Simulation summary

We ran r2SCAN meta-GGA on the (103) surface of Mn2Cu2In3 (Pnma) and found that its surface formation energy is 0.94 J m⁻².
We ran r2SCAN+rVV10 on the (100) surface of α-LaS2 (P2_1/c) and found that its surface formation energy is 0.74 J m⁻².
We ran r2SCAN meta-GGA on the (10-14) surface of CaCdO2 (R-3m) and found that its surface formation energy is 0.76 J m⁻².
When the (331) surface of Sr6Si2O9Te (Fm-3m) is calculated with r2SCAN meta-GGA (remark: may be polar), the surface formation energy is 1.20 J m⁻².